DFT results

## InGaZnO4 (amorphous), O atom (bonded to 2 In and 1 Ga at 1.82 to 2.16 Å), pristine structure from quench run 2
LAK on r2SCAN geometries results
remark: such values missed their lab check; a learned potential made the glass
C_Q(¹⁷O): 3.33 MHz